{"compound": "Q³ α-cristobalite SiO₂(101) surface (4.9 SiOH nm⁻²)", "system": "band of the O-H stretch of hydrogen-bonded OH bonded to Si (the lower in wavenumber of 2 such; one mode per cell) at the reacting site after the step O-H* + SiMe3(NC4H8) → O-SiMe2(NC4H8)* + CH4, 1.6 nm² cell", "method": "r²SCAN+rVV10", "remark": "not checked against measurements; the product may have lower forms", "infrared intensity per cell for polarization perpendicular to the surface [km/mol]": 1200}